Computed values

Within HSE06@PBE, Ga3Al3PAs5 (space group P3m1) is found to have a calculated band gap of 1.31 eV.
Within HSE06@PBE, a freestanding sheet of zirconium platinum sulfide (ZrPtS₄) (+2% uniaxial strain in its plane, at right angles to a shortest lattice vector, other dimensions held) is found to have a calculated band gap of 1.58 eV.
silver tungsten oxide (Ag₂W₃O₉) (space group P3̄m1, #164) was studied in PBE, where its calculated band gap equals 0.00 eV.
Within PBEsol, barium rhodium germanide (BaRh₂Ge₂) (space group I4/mmm, #139) is found to have a calculated band gap of 0.00 eV.